DFT-r2SCAN predicts that tetragonal TaFe6Ga in P4/mmm has a magnetization M of 1.53 μB/atom.